First-principles data

We ran LAK on r2SCAN geometries on an In atom (neighbours O at 2.07, 2.16, 2.20 and 2.59 Å; nearest metal Zn at 3.30 Å; 2.13 Å from the defect) with the most spin in its sphere at an O vacancy holding two H (charge +1; as H2; the missing O was bonded to 1 In, 1 Ga and 1 Zn; nearest metals In at 2.1 Å, Zn at 2.4 Å, Zn at 2.9 Å, Ga at 3.0 Å and Ga at 3.2 Å) in amorphous InGaZnO₄ quenched at 3 K/ps (remark: not checked against measurements; a learned potential made the glass; it may ionize in a larger cell; the isotropic part lacks core polarization; this form is never the stable one in HSE06) and found that its Fermi contact term for ¹¹⁵In is 6608 MHz, its principal ¹¹⁵In hyperfine coupling constant of least magnitude is 6517 MHz, its second-strongest principal hyperfine coupling to the indium-115 nucleus is 6520 MHz and its largest-magnitude principal value of the ¹¹⁵In hyperfine tensor is 6786 MHz.